DFT results

We ran HISS on substitutional C on an O site with added H near the amorphous HfO₂/amorphous InGaZn₄O₇ interface (0.2 Å into the amorphous HfO2 from interface 1) (remark: one site in one model; the glass itself may hold the carrier; the passivant doesn't stay bonded at the defect; includes a wider rearrangement of the stack; an unsure charge correction; the same calculation in HSE06 missed its lab check) and found that its thermodynamic charge-state transition energy (+7/+5) measured from the valence band top of amorphous InGaZn₄O₇ is 2.60 eV.